First-principles data

| formula | space group | case | theory | remark | energy relative to the unstrained cell [meV/atom] |
|---|---|---|---|---|---|
| tetragonal BaSrCo4P8 | P4/mmm, no. 123 | under biaxial strain of +1% in the (001) plane | optB86b-vdW | doubtful | 2.063 |